1. bare Si0.5Ge0.5(100), with buckled dimers (p(2×2)), one impact of a neutral 25 eV Ar atom, incident along the normal, on a line that passes 0.80 Å from Ge at the top and 1.81 Å from Ge 1.5 Å below the top, slab at 0 K: PBEsol on r2SCAN geometries (remark: not checked against measurements; a longer run might end differently; one trajectory, not a mean) lasting energy change (of the relaxed slab and whatever left it, at rest, over the untouched slab and the free projectile) 1.22 eV
2. c-Si, substitutional Er, charge -1, Er relaxed off the site, no free-carrier scattering, 1e20 defects/cm³, 300 K, relaxation-time approximation: r2SCAN + T-matrix and Boltzmann transport (remark: this method missed its lab check on dopants that give free carriers; rough, as an atom is too loosely held to be harmonic) phonon frequency (below which 50% of the heat is carried) 4.3 THz, phonon mean free path (below which 50% of the heat is carried) 37 nm
3. the asymmetric 34.3° tilt grain boundary about [110], (-6 6 5)/(1 -1 -3) in CsCl-type RuAl: r2SCAN + Landauer transport (remark: this method missed its lab check on pure metals' clean boundaries) specific resistance 1.44 fΩ m², mean electron reflection probability (incident from the (-6 6 5) grain) 66.8 %, mean electron reflection probability (incident from the (1 -1 -3) grain) 65.5 %, Landauer conductance per area 0.4604 ×10¹⁵ S/m²
4. amorphous InZnO_x (In/Zn = 1/1), O atom (bonded to 4 In; 2.97 Å from the defect) at an O vacancy holding one H (charge +1; as H on metal; the missing O was bonded to 2 In and 1 Zn; nearest metals Zn at 1.9 Å, In at 1.9 Å, In at 2.1 Å, Zn at 3.4 Å and Zn at 3.5 Å): HSE06 on r2SCAN geometries (remark: such values missed their lab check; a learned potential made the glass) quadrupole coupling C_Q of ¹⁷O 0.73 MHz
5. O vacancy with added Cl near the amorphous HfO2/amorphous In2O3 interface, 2.0 Å into the amorphous HfO2 from interface 1: hybrid DFT (HSE06) (remark: one site in one model) net spin moment (charge state +2) 1 μB, length of the Cl atom's shortest bond, to Hf (charge state +2) 2.521 Å, intrinsic atomic orbital (IAO) charge of the Cl atom (charge state +2) -0.18 e, largest Hirshfeld spin of one atom, on O (charge state +2) 0.54 μB
6. gas-phase ion-pair formation e⁻ + Si(CH2SiMe3)(OMe)3 → Si(OMe)3⁻ + CH2SiMe3⁺ (rearranged) + e⁻: PBE0-D3(BJ)//ωB97X-D3(BJ) (remark: not checked against measurements) thermochemical threshold energy at 0 K 9.15 eV
7. hydroxylated monoclinic HfO2(-111) surface (2.3 terminal OH/nm², 2.3 bridging OH/nm²), Hf atom (in C9H24HfN3; bonded to 3 N, and to 2 O of the surface) of the adsorbed product of the step O-H* + Hf(NEtMe)4 → O-Hf(NEtMe)3* + HNEtMe, coverage 0.76 per nm²: r2SCAN ΔSCF on r2SCAN+rVV10 geometries (remark: its lab check passed, but had no case like this; the product may have lower forms; less sure for a transition metal in a compound) core-level Hf 4f7/2 binding-energy shift (relative to the substrate's own line) -0.70 eV, initial-state part of the Hf 4f7/2 shift (relative to the substrate's own line) -0.67 eV, final-state (screening) part of the Hf 4f7/2 shift (relative to the substrate's own line) -0.03 eV
8. amorphous InGaZnO4 (cooled at 3 K/ps), O atom (bonded to 2 Ga and 1 Zn at 1.81 to 1.93 Å), defect-free, quenched sample 3: r2SCAN with semicore states (remark: such values missed their lab check; a learned potential made the glass) quadrupole coupling C_Q of ¹⁷O 5.25 MHz
9. an extra O atom in amorphous Ta4N5, in one cell, at the most stable site, with nearby atoms Ta 1.96, Ta 2.12, Ta 2.14 Å away: DFT (r2SCAN) (remark: a most stable site has a host atom moved to another place, and a lower one may have been missed; a learned potential made the glass) vibrational frequency of O in the fixed host (lowest of three modes) 382 cm⁻¹, vibrational frequency of O in the fixed host (middle of three modes) 477 cm⁻¹, vibrational frequency of O in the fixed host (highest of three modes) 561 cm⁻¹
10. 4H-SiC [P63mc], S on C's site, on the hexagonal site of C, net spin 1 μB at charge +1 and 0 μB at charge 0: hybrid DFT (HSE06) (remark: such values missed their lab check) relaxation energy (charge +1, from the geometry of charge 0) 0.57 eV, Huang Rhys factor (charge +1, from the geometry of charge 0) 11, effective phonon energy (charge +1, along the +1/0 configuration coordinate) 46 meV, relaxation energy (charge 0, from the geometry of charge +1) 0.34 eV, Huang Rhys factor (charge 0, from the geometry of charge +1) 5.9, effective phonon energy (charge 0, along the +1/0 configuration coordinate) 50 meV
11. BHF* → BF* + H* on Mo(321): harmonic transition-state theory on r2SCAN+rVV10//rev-vdW-DF2 (remark: the same calculation in rev-vdW-DF2 missed its lab check on barriers) log10 of the forward rate constant in s⁻¹ (200 °C) 11.8, log10 of the forward rate constant in s⁻¹ (300 °C) 12.0, log10 of the forward rate constant in s⁻¹ (400 °C) 12.2, log10 of the backward rate constant in s⁻¹ (300 °C, per site at unit coverages) 7.9
12. α-AlF3, C incorporated on the F sublattice: G₀W₀@r2SCAN + r2SCAN relaxation energies (remark: a charge may not be stable; an unsure finite-size correction; the host's gap may be too narrow; not converged with the cell's size; not checked against measurements) transition level above valence band (-2/-3) 12.38 eV